Crystal  Space group  Case  Theory  Remark  Result
elemental ruthenium  Fm-3m  in uniaxial strain normal to (111), lateral lattice held  RPBE  not checked against measurements; in r2SCAN an instability sets in before the peak  σ_ideal (uniaxial strain, first true-stress peak) 47.7 GPa; critical engineering strain εc at peak tensile stress 18 %
aqueous cleavage of the Si-O bond of Si(NH2)2(OH)-OSiH3 (a cluster model of silicon oxynitride) by HO2⁻ (keeping its O-O bond)  -  3 further explicit waters, etchant at 1 mol/L, associative path  r2SCAN-D4/SMD//B3LYP-D4  this method missed its lab check; the change with temperature is unreliable; probably overstates the barrier, as another protonated group would leave first  base-10 logarithm of the per-bond Eyring rate in s⁻¹ at 80 °C and an etchant concentration of 1 mol L⁻¹ 3.6